We ran r²SCAN on HSE06 geometries on a Cr substitutional on Hf (CrHf) in ordered Hf$_{0.5}$Zr$_{0.5}$O$_{2}$ (No. 7) (polar orthorhombic phase, Hf and Zr in alternate (001) planes, charge +1, spin 1/2, about C1 symmetry, nucleus: O with 2 Zr at 2.12 to 2.39 Å, 1 Cr at 2.13 Å and 1 Hf at 2.26 Å, 2.13 Å from the atom with the most spin) (remark: may be spin-contaminated) and found that its C$_{Q}$(¹⁷O) is -2.28 MHz and its atomic spin population (Voronoi partitioning) is 0.004 electrons.

We ran transition-state theory on RPBE//r²SCAN+rVV10 on the etch step Cl2(g) → Cl (held as an anion, near the surface but with no covalent bond to it) + Cl (on the site's own Si and its neighbour Si), with the surface's Si-Si (the named bond) parted (the first reaction of Cl2 near the Si-Si dimer bond of (*Si)2(*SiCl)SiCl; biaxially strained by -2%) on Si(100)-(2×1), with one Cl on each dimer atom (1.14 nm² cell) (remark: r2SCAN+rVV10 missed its lab check on barriers; another bond may react more easily) and found that its log₁₀ of the barrier-crossing rate (s⁻¹ per free site) from the gas phase at 25 °C and 1 Torr is -22.1, its log₁₀ of the barrier-crossing rate (s⁻¹ per free site) from the gas phase at 250 °C and 1 Torr is -11.6 and its log₁₀ of the barrier-crossing rate (s⁻¹ per free site) from the gas phase at 600 °C and 1 Torr is -5.8.